{"formula": "4H-carborundum", "case": "under biaxial strain of +2.4% in the (0001) plane", "xc": "GGA-PBE", "E_strain [meV atom⁻¹]": 20.61, "mean in-plane stress σ∥ (positive = tensile) [GPa]": 12.57}
{"formula": "InScN2", "sg": "P4/mmm", "xc": "GGA-PBEsol", "GH [GPa]": 120.8, "Hill-averaged Young's modulus [GPa]": 300.2, "C11 [GPa]": 381.9, "C12 [GPa]": 83.37, "C13 [GPa]": 127.2}
{"formula": "GeSi5C6", "sg": "P3m1, trigonal", "case": "(0001) in-plane biaxial strain of -4.5%, no out-of-plane cell relaxation", "xc": "GFN1-xTB (tight binding)", "E_strain [meV atom⁻¹]": 81.13, "mean in-plane stress σ∥ (positive = tensile) [GPa]": -27.69}
{"formula": "Cd3Hg2S4Se", "sg": "R3m, rhombohedral", "xc": "Stillinger-Weber (force field)", "cell volume per atom [A^3/atom]": 25.5}
{"formula": "iridium(IV) oxide", "case": "freestanding sheet, biaxially strained in plane by +2%", "xc": "MACE-MPA-0 (machine-learned potential)", "remark": "without LO-TO splitting", "highest Γ-point phonon frequency [cm^-1]": 482}
{"formula": "NaVS2", "sg": "P-3m1", "xc": "GGA-PBEsol", "E_form [eV atom⁻¹]": -1.04}
{"formula": "Nb2CN", "sg": "Pmmm, orthorhombic", "case": "uniaxial [010] strain of +2.25%", "xc": "GGA-PBE", "distance from C to its farthest first-shell neighbor [Å]": 2.242, "average strain perpendicular to the loading direction [%]": -0.567}
{"formula": "AsCl3", "case": "sheet", "xc": "GGA-PBEsol", "mean NN distance [Å]": 2.495, "thickness d from the bottommost to the topmost atom [Å]": 2.891, "unit-cell edge length a [Å]": 6.293, "⟨d⟩ from the As site to its 6 NNs [Å]": 2.495}